Simulation summary

MgIn2F8 (C2/m)
functional: the Bethe-Salpeter equation for an X-ray absorption spectrum (on r2SCAN's bands)
Bethe–Salpeter F 1s photoabsorption cross section at the lowest-energy peak: 1.01 Mb

Cs2Zn3SnP4 (C222, No. 21)
functional: r2SCAN+rVV10
mass per unit volume: 4.68 g/cm3
energy relative to competing phases: 19 meV/atom
E_coh: 2.85 eV/atom

scandium digermanide (Cmcm, No. 63)
functional: linear response in r2SCAN
EPC constant λ calculated with r2SCAN: 0.50

Y2CSe (P63/mmc, No. 194), temperature: 300
functional: Boltzmann equation in r2SCAN
mean phonon thermal conductivity at room temperature calculated with the r2SCAN functional: 8.4 W/(m·K)
smallest eigenvalue of the κL tensor at room temperature (r2SCAN-BTE): 7.99 W/(m·K)
κL,max/κL,min at room temperature (r2SCAN, BTE): 1.08
mean fractional phonon linewidth at room temperature from r²SCAN Boltzmann transport calculations: 1.76 %
ratio of coherence conductivity κc to total lattice thermal conductivity κL at room temperature (BTE with the r2SCAN functional): 2.02 %